DFT results

Formula	System	Functional	Remark	⁶⁹Ga isotropic hyperfine coupling [MHz]	Axial hyperfine coupling constant b of ⁶⁹Ga (with A∥ = a + 2b) [MHz]
GaN	Re_Ga defect, charge +1, spin 1/2, about Cs symmetry, nucleus: Ga with 4 N at 1.93 to 1.98 Å, 3.25 Å from the atom with the most spin, mean of 2 alike	hybrid DFT (HSE06)	the isotropic part lacks core polarization	-8.97	-0.49